Calculated properties

[DD-PBE0 on HSE06 geometries] β-Si3N4, C-P pair (CN–PSi), charge +1, spin 1/2, on the N site with 3 Si at a mean 1.73 Å, about Cs symmetry, nucleus: Si with 4 N at 1.73 to 1.75 Å, 3.4 Å from the atom with the most spin, mean of 2 alike: spin density integrated over the atom's Voronoi cell = 0.000 electrons
[r2SCAN on HSE06 geometries] Si-I, substitutional Cu (CuSi), charge -2, spin 1/2, about Cs symmetry, nucleus: Cu with 4 Si at 2.27 to 2.31 Å, part of the defect, 2.31 Å from the atom with the most spin: spin density integrated over the atom's Voronoi cell = 0.211 electrons
[PBEsol on HSE06 geometries] monoclinic HfO2 (space group #14), H-N pair (H(i)–N(i)), charge -1, spin 1/2, about C1 symmetry, nucleus: Hf with 7 O at 2.05 to 2.33 Å and 1 N at 2.28 Å, 2.28 Å from the atom with the most spin (remark: this charge is never the stable one): spin density integrated over the atom's Voronoi cell = 0.013 electrons
[r2SCAN on HSE06 geometries] 4H-SiC, C-vacancy pair (CSi–VSi), 4H polytype, charge -1, spin 3/2, on the hexagonal site of Si and the quasi-cubic site of Si, about Cs symmetry, nucleus: C with 4 C at 1.57 to 1.69 Å, part of the defect, 1.57 Å from the atom with the most spin: spin density integrated over the atom's Voronoi cell = -0.015 electrons